Simulation summary

When NiMo3Al2B4 (Cm) is calculated with r²SCAN, the formation energy per atom is -0.34 eV/atom.
We ran BEEF-vdW on Ta2RuNiSn2 (I-42d, No. 122) (remark: doubtful: it includes the strain energy of another functional's geometry) and found that its formation energy per atom is -0.15 eV/atom.
When Sn2Si5 (C2/m, No. 12) is calculated with PBEsol, the formation energy per atom is 0.10 eV/atom.
We ran PET-OMat-S (machine-learned potential) on Mg8Pd2Sn3 (Cmmm, No. 65) and found that its formation energy per atom is -0.29 eV/atom.
We ran r²SCAN on Nb5GaSn2 (C2/c, No. 15) and found that its formation energy per atom is -0.31 eV/atom.
When InGeBr3 (R-3, No. 148) is calculated with optB88-vdW (remark: doubtful: it includes the strain energy of another functional's geometry), the formation energy per atom is -0.89 eV/atom.
We ran PBEsol on LiCuGa2Se4 (I-42m, No. 121) and found that its formation energy per atom is -0.65 eV/atom.
When In8Al2AsPSb8 (C222, No. 21) is calculated with PET-OMat-S (machine-learned potential), the formation energy per atom is -0.12 eV/atom.
When Ti5NbMo4Co2 (I4/mmm, No. 139) is calculated with SevenNet-0 (machine-learned potential), the formation energy per atom is -0.37 eV/atom.
When KLi2AcBi2 (P-3m1) is calculated with r2SCAN+SOC (remark: doubtful: it includes the strain energy of another functional's geometry), the formation energy per atom is -0.84 eV/atom.
We ran BLYP on CuTeSe (P213, No. 198) (remark: doubtful: it includes the strain energy of another functional's geometry) and found that its formation energy per atom is 0.13 eV/atom.
We ran optPBE-vdW on Ag2HgGeS2Se2 (Fmm2, No. 42) (remark: doubtful: it includes the strain energy of another functional's geometry) and found that its formation energy per atom is -0.21 eV/atom.
When BaMgCu (P4/nmm) is calculated with OFR2 (remark: doubtful: it includes the strain energy of another functional's geometry), the formation energy per atom is -0.02 eV/atom.
We ran PBEsol on Mg2Hg4Se5S (P1) and found that its formation energy per atom is -0.54 eV/atom.
We ran PBEsol on Fr8Hg2AsP3 (Pm, No. 6) (remark: doubtful: it relaxed to a cell whose proportions differ from the given one's by over 8%) and found that its formation energy per atom is -0.32 eV/atom.
When Cd2OSe (Cmc21, No. 36) is calculated with LDA (remark: doubtful: it includes the strain energy of another functional's geometry), the formation energy per atom is -0.83 eV/atom.
When Rh4As4Te3Se (R3) is calculated with HSE06, the formation energy per atom is -0.73 eV/atom.
When TiAg2 (P6/mmm, No. 191) is calculated with PET-OMAD-S (machine-learned potential), the formation energy per atom is 0.03 eV/atom.
We ran PET-OMat-S (machine-learned potential) on In3Se2S2 (C2/m) and found that its formation energy per atom is -0.50 eV/atom.
When Pt2Ga2Al (P-3m1, No. 164) is calculated with rev-vdW-DF2 (remark: doubtful: it includes the strain energy of another functional's geometry), the formation energy per atom is -0.69 eV/atom.
We ran SevenNet-l3i5 (machine-learned potential) on Ba3Mg2As4 (C2/m, No. 12) and found that its formation energy per atom is -1.01 eV/atom.
We ran r2SCAN+rVV10 on a 2D sheet of NbMoSe2Te2 (Cm, No. 8) (1 layer) (remark: doubtful: it includes the strain energy of another functional's geometry) and found that its formation energy per atom is -0.53 eV/atom.
When Cd2Zn4STeSe4 (Cm, No. 8) is calculated with PET-OMat-S (machine-learned potential), the formation energy per atom is -0.63 eV/atom.
We ran rVV10 on a 2D sheet of BiSb2GaSe6 (Cm, No. 8) (1 layer) and found that its formation energy per atom is -0.24 eV/atom.